formula, space group, case, method, remark, result
HfTi4C5, "I4/mmm, No. 139", "(1 1 0) face, 4.4 Å film", r2SCAN+rVV10, -, work function 3.63 eV
SnPtSe4, "C2/m, No. 12", -, optB88-vdW, -, volume 24.9 Å³/atom
WPtAu, "P4/nmm, No. 129", "(1 0 0) face, 6.9 Å film", HSEsol, doubtful: it includes the strain energy of another functional's geometry, surface energy 2.57 J/m2
Fe8Ir, "I4/mmm, No. 139", -, N12, -, density of states within about 0.2 eV of the Fermi level 0.831 states/eV per atom; spin polarisation near the Fermi level 15.39 %; largest spin moment on one atom 2.491 μB
PtCo4Ni3, "Pmm2, No. 25", -, r2SCAN+rVV10, -, density of states within about 0.4 eV of the Fermi level 0.938 states/eV per atom; spin polarisation near the Fermi level -70.63 %; largest spin moment on one atom 2.037 μB
AlB5N6, "C2, No. 5", -, r2SCAN+rVV10, -, computed smallest direct gap 4.201 eV
Ta2MoS5Se, "Cm, No. 8", -, HSE06+D3(BJ), -, volume 17.9 Å³/atom
Co3Si, "Pmmn, No. 59", -, r²SCAN, -, volume 10.6 Å³/atom
Zr4PtZn, "C2/m, No. 12", "(1 0 0) face, 10.9 Å film", r²SCAN, -, work function 3.90 eV
Zr3TaSe8, "C2/m, No. 12", "2D form, 2 layers", r2SCAN+D3(BJ)-ATM, -, work function 5.14 eV
Ba2Ta2O7, C2/m, "(110) surface, 12.4 Å film", HSE, -, surface energy 0.42 J/m2
GdRuO4, "P2_1/c, No. 14", "(0 0 1) face, 10.8 Å film", r²SCAN, not the ground state; doubtful, electron affinity 4.58 eV
W3Mo3RuIr, R3, "neutral Ru-on-Ir antisite, 32-atom cell", v2-sregTM, -, density of states within about 0.4 eV of the Fermi level 1.004 states/eV per atom
InGaAlSb3, "Cm, No. 8", "point defect Si_Sb (next to 1 Al, 1 Ga and 2 In), 1 in 18", r²SCAN, -, lattice constant a 14.66 Å; lattice constant b 4.408 Å; lattice constant c 6.279 Å; mean distance from the doped site to its 4 nearest neighbours 2.515 Å; change in volume per atom -1.462 %
Sc4SiGeO10, "I-4m2, No. 119", -, r²SCAN, -, computed band gap 3.29 eV
LaAuS2, "C2/m, No. 12", "point defect Sr_La, 1 in 9", HSE, -, computed widest gap near the Fermi level 2.499 eV; computed gap between filled and empty levels 0.000 eV
LaNi2Zn5, "Immm, No. 71", "(0 1 0) face, 3.6 Å film", BLYP, doubtful: it includes the strain energy of another functional's geometry, surface energy 1.10 J/m2
BaRh2B2, "I4/mmm, No. 139", "(1 0 1) face, 7.3 Å film", r²SCAN, doubtful, density of states within about 0.2 eV of the Fermi level 0.344 states/eV per atom
MgCd4SeTe4, "Cm, No. 8", "(0 1 0) face, 4.5 Å film", GGA-PBEsol, -, computed band gap 2.11 eV
Au3In2Bi2, "C2/m, No. 12", "(0 0 1) face, 11.5 Å film", HSE12s, -, work function 3.98 eV
Mg2LaAg, "F-43m, No. 216", "point defect Y_La, 1 in 8", r2SCAN+D3(BJ), -, density of states within about 0.4 eV of the Fermi level 0.568 states/eV per atom
Sn5O6, "P2_1/c, No. 14", "point defect N_O (site 2 of 3), 1 in 24", r2SCAN+rVV10, -, lattice constant a 13.25 Å; lattice constant b 4.807 Å; lattice constant c 5.844 Å; mean distance from the doped site to its 3 nearest neighbours 2.042 Å; change in volume per atom -1.612 %
CoRh2Se4, "Fd-3m, No. 227", -, SevenNet-0 (machine-learned potential), -, energy of formation -0.34 eV/atom
MnP-type WP, "Pnma, No. 62", "(1 1 0) face, 4.2 Å film", GGA-PBEsol, -, surface energy 2.40 J/m2
LaAlGeO5, "C2/c, No. 15", "point defect V_O^0 (next to 1 Ge), 48-atom cell, from the pure elements", GGA-PBEsol, -, defect formation energy 3.59 eV
Hf2ZrTiGe4O16, "Pmm2, No. 25", -, HSE, -, mean distance from Zr to its 6 nearest neighbours 2.062 Å
Ca2MgRuO6, "C2/m, No. 12", "point defect Mg_Ru^0, 40-atom cell, from the pure elements", PET-OMat-S (machine-learned potential), -, defect formation energy 1.19 eV
BaSrCuGe, -, "(11-20) film, about 9 Å thick (on the ordered crystal's own axes), with La for the outermost Ba", HSE, -, density of states within about 0.2 eV of the Fermi level 0.302 states/eV per atom; spin polarisation near the Fermi level 63.11 %; largest spin moment on one atom 0.119 μB
half-Heusler HfRhAs, -, "point defect Rh_i^0, 24-atom cell, from the pure elements", HSE, doubtful: it includes the strain energy of another functional's geometry, defect formation energy 1.69 eV
Ca2ZnO3, "Immm, No. 71", "(0 0 1) face, 14.5 Å film", GGA-PBEsol, -, computed band gap 1.51 eV
GaAlTeS, P3m1, "Sb substituting for Te, 1 in 9", DD-r2SCANH, "doubtful: the k-mesh, or the interpolation on it, may be too coarse", computed widest gap near the Fermi level 0.785 eV; net spin moment of the cell 1 μB; largest spin moment on one atom 0.235 μB
Cd2Zn2S3Te, "Pm, No. 6", "point defect V_Cd^0 (next to 4 S), 32-atom cell", HSE, -, computed widest gap near the Fermi level 1.967 eV; computed gap between filled and empty levels 0.000 eV